Calculated properties

crystal, system, method, remark, core-level Al 2p binding-energy shift (relative to the perfect crystal) [eV], initial-state part of the Al 2p shift (relative to the perfect crystal) [eV], final-state (screening) part of the Al 2p shift (relative to the perfect crystal) [eV]
α-aluminum(III) oxide, "substitutional Nb on the Al site (Nb_{Al}), charge +2, atom: Al with 6 O at 1.81 to 2.06 Å, 2.8 Å from the defect", r2SCAN ΔSCF, "such values missed their lab check, which had only other elements", 1.02, 1.05, -0.03